Simulation summary

PBEsol predicts that Co3PdNi4 intermetallic [No. 12] ((100)-plane biaxial strain: +1%) has a theoretical band-gap energy of 0.00 eV.

HSE06 predicts that FeCo6Ga3 intermetallic [No. 11] (ε_[100] = -1.5%, uniaxial) has a theoretical band-gap energy of 0.00 eV.

HSE06 gives Cs2NaNF6 [Fm-3m] (at 3 GPa) a theoretical band-gap energy of 4.25 eV.

r²SCAN predicts that Ni3Ga intermetallic [No. 139] (uniaxially strained by +1.5% along [110], zero transverse strain) has a theoretical band-gap energy of 0.00 eV. When unstrained Ni3Ga (Cu3Au type, Pm-3m) is measured, the band gap is 0 eV (a metal, no gap).

HSEsol gives the lead zirconium tin oxide Pb2ZrSnO6 [No. 99] a theoretical band-gap energy of 3.38 eV.

PBEsol gives Ti9Al3C2N [No. 164] ((10-10)-plane biaxial strain: -1.2%) a theoretical band-gap energy of 0.00 eV.

HSE06 gives Li2Ga2S3Te [No. 5] a theoretical band-gap energy of 3.53 eV.

HSE06 predicts that Mn4BC [No. 127] has a theoretical band-gap energy of 0.00 eV.

MVS gives the rubidium lead hafnium selenide Rb2PbHfSe4 [No. 1] a theoretical band-gap energy of 1.23 eV.

PBEsol gives TaNiGa intermetallic [No. 189] (with the lattice vectors of ZrNiGa) a theoretical band-gap energy of 0.00 eV.

HSE06 gives W2Mo2Se3Te5 [No. 8] (under 8 GPa) a theoretical band-gap energy of 0.82 eV.

HISS gives C23H6F10O2S2 [P-1] a theoretical band-gap energy of 2.17 eV.

DD-r²SCANH predicts that C28H20N2O2S2 [No. 14] (under 0.5 GPa) has a theoretical band-gap energy of 2.50 eV.

optB88-vdW gives the titanium molybdenum platinum silicide TiMoPtSi3 [No. 38] a theoretical band-gap energy of 0.00 eV.

r²SCAN predicts that the magnesium silver fluoride Mg2AgF5 [No. 63] has a theoretical band-gap energy of 2.78 eV.

WC predicts that Pt2BiSbAs2 [No. 4] has a theoretical band-gap energy of 0.00 eV.

HSE06 predicts that the yttrium scandium indium nitride Y6ScInN8 [No. 10] (ε_[100] = +1.6%, uniaxial) has a theoretical band-gap energy of 1.47 eV.

PBEsol predicts that In3Al2AsSb4 [Imm2] (on the lattice of In3Ga2AsSb4) has a theoretical band-gap energy of 0.17 eV.

LDA gives RbBeP [P63/mmc] a theoretical band-gap energy of 0.61 eV.

GW (G0W0 from r²SCAN) gives Sc6S2OSe6 [No. 44] a theoretical band-gap energy of 4.17 eV.

SCAN gives the magnesium mercury zinc selenide Mg2Hg2ZnSe5 [No. 119] a theoretical band-gap energy of 0.68 eV.

HSE03 gives the calcium aluminum telluride Ca2Al2Te5 [No. 164] ((0001)-plane biaxial strain: +0.8%) a theoretical band-gap energy of 0.83 eV.

PBE0-1/3 gives Ca4Sn2S3O5 [No. 6] (biaxially strained by +1% in the (001) plane, cell otherwise fixed) a theoretical band-gap energy of 3.15 eV.

PBEsol gives the indium aluminum arsenide InAl7As8 [No. 25] a theoretical band-gap energy of 1.24 eV.